Calculated properties

At the r2SCAN level, Sr₃Ir₄Si₄ (space group Immm, no. 71) shows a Fermi-level density of states of 0.33 per eV per atom. At the r2SCAN level, MgPd3Sn (space group C2/c) shows a Fermi-level density of states of 0.31 per eV per atom.